{"compound": "TaVHgC", "space_group": "P3̄m1", "system": "(0001) face", "method": "r2SCAN", "electron work function [eV]": 4.55}
{"compound": "BaCo₂Si₂", "space_group": "I4/mmm", "system": "(0 0 1) face, spin polarisation off", "method": "r2SCAN", "electron work function [eV]": 1.66}
{"compound": "Li2Ni2Ga3", "space_group": "C2/m", "system": "(010) surface, no spin", "method": "r2SCAN", "electron work function [eV]": 3.08}
{"compound": "LaCo₃Pt₂", "space_group": "P6/mmm", "system": "(303̄1) face", "method": "r2SCAN", "electron work function [eV]": 3.68}